* monoclinic HoTbNa2S4 (P2/m, #10): r2SCAN (remark: 4f levels left out) energy above hull 0.0 meV/atom, density 4.58 g/cm³
* monoclinic InPtBa2 (Cm, #8): r²SCAN+rVV10 permittivity at 633 nm (ε1) -4.7, permittivity at 633 nm (ε2) 8.0
* Ba2Pb2YCu3O8 (P2221): r²SCAN+U nearest neighbours (Cu–O) 1.86 Å, nearest neighbours (Pb–O) 2.18 Å, nearest neighbours (Y–O) 2.40 Å, nearest neighbours (Ba–O) 2.76 Å
* Y6NiRh (Pmc21): r2SCAN log moment slope with log volume 0.81, hydrostatic bulk modulus 54.1 GPa
* orthorhombic potassium metasilicate (Cmce, #64): r2SCAN electron density of states mass 0.47 m_e, effective density of conduction states at 300 K 8.1e+18 per cm³, distance to the next conduction band 0.95 eV, hole mass 14 m_e, hole density of states mass 15 m_e, effective density of valence states at 300 K 1.5e+21 per cm³
* orthorhombic PdRhZr2 (Amm2, #38): r2SCAN absorption of a small sphere in water (400 to 700 nm) 14 μm²/μm³, absorption of a small sphere in water (700 to 1350 nm) 5.3 μm²/μm³
* C14 Os2Sc: r2SCAN colour CIELAB (L*) 83, colour CIELAB (a*) -1, colour CIELAB (b*) 4, colour CIELAB (C*) 4
* tetragonal Ni9MoSi2 (P4/mmm, #123): r2SCAN volume 10.8 Å³/atom
* tetragonal Li2KPSe4 (I-42m, #121): r²SCAN+rVV10 nearest neighbours (P–Se) 2.21 Å, nearest neighbours (Li–Se) 2.62 Å, nearest neighbours (K–Se) 3.26 Å
* TiV3(PO4)6 (R3): r²SCAN+U electron mass (in the ab plane) 6.1 m_e, electron mass (along c) 8.8 m_e
* orthorhombic VMnAgO4 (Pnma, #62): r²SCAN+U bulk over shear modulus 2.96, longitudinal sound speed 5.35 km/s, transverse sound speed 2.58 km/s, mean sound speed 2.90 km/s, Debye temperature 372 K, minimum lattice thermal conductivity 1.1 W/(m K)
* rhombohedral Mn3HgI8 (R-3m, #166): r²SCAN+U+rVV10 mean Bader charge (Hg) 0.53 e, mean Bader charge (Mn) 1.22 e, mean Bader charge (I) -0.52 e
* monoclinic IrAcRa2O6 (C2/m, #12): r2SCAN magnetic moment 0.20 μB/atom
* hexagonal GaPt2Mg4Ge (P-6m2, #187): r2SCAN elastic constant (C11) 212 GPa, elastic constant (C12) 103 GPa, elastic constant (C13) 31.9 GPa, elastic constant (C33) 163 GPa, elastic constant (C44) 54.0 GPa
* monoclinic ZnCuSr (C2/m, #12): r2SCAN electrons per atom (filled shells, Cu 3d) 9.9, band centre from the Fermi level (filled shells, Cu 3d) -3.03 eV, electrons per atom (filled shells, Zn 3d) 10, band centre from the Fermi level (filled shells, Zn 3d) -7.32 eV
* trigonal AcTlTeO6 (P-31c, #163): r2SCAN electron effective mass 0.43 m_e
* rhombohedral SnHgI2 (R3m, #160): r²SCAN+rVV10 energy above hull 94 meV/atom, cohesive energy 2.08 eV/atom, density 5.93 g/cm³, formation energy with spin-orbit coupling -0.262 eV/atom
* cubic Rb3AsSe16 (Fd-3, #203): r²SCAN+rVV10 shear modulus 8.1 GPa, Young's modulus 21.5 GPa, Poisson ratio 0.32, density 4.58 g/cm³, hydrostatic bulk modulus 19.9 GPa, universal anisotropy index 0.53
* monoclinic Pt2RhLa4 (C2/m, #12): r2SCAN mean Bader basin volume (La) 27.7 Å³, mean Bader basin volume (Rh) 29.7 Å³, mean Bader basin volume (Pt) 32.3 Å³
* orthorhombic AlGaSr2S5 (Cmc21, #36): r2SCAN hole mass (along a) 0.51 m_e, hole mass (along c) 2.0 m_e, hole mass (along b) 3.1 m_e
* orthorhombic Bi3Se4 (Cmmm, #65): r²SCAN+rVV10 density 7.49 g/cm³
* Y3IrO6 (R-3): r²SCAN + SOC valence spin splitting 0.00 meV, valence spin splitting coefficient α 0.00 eV Å, conduction spin splitting 0.00 meV, conduction spin splitting coefficient α 0.00 eV Å
* monoclinic VKOF3 (C2/m, #12): r²SCAN+U quadrupole coupling size (O) 1.39 MHz, highest NQR line (O) 0.387 MHz
* Ti10VBi5 (I422): r2SCAN nearest neighbours (Ti–Ti) 2.70 Å, nearest neighbours (V–Bi) 2.70 Å, nearest neighbours (Ti–V) 2.76 Å, nearest neighbours (Ti–Bi) 2.84 Å